Computed values

## wurtzite GaN (P63mc), Ca on Ga's site next to interstitial Be, charge +1, atom: N with 1 Be at 1.59 Å, 3 Ga at 1.98 Å and 1 Ca at 2.29 Å, 1.6 Å from the defect
r2SCAN results
ground-state Bader charge of N: -1.89 e
Bader charge difference Δq of N (defective minus pristine crystal): -0.28 e

## pristine (10-10) facet of β-phase Si3N4, surface N atom (bonded to 2 Si, and to Al of the adsorbate; level with the adsorbate-free surface's top heavy atom; one of 2 alike) beside reacted AlCl3 (split into AlCl (on N) and 2 × Cl (on Si)), at a coverage of 0.76/nm²
r²SCAN on r²SCAN+rVV10 geometries results
remark: other products may be lower
ground-state Bader charge of N: -2.29 e
final-state partial charge on N from Bader analysis, including the charge of the core hole: -1.70 e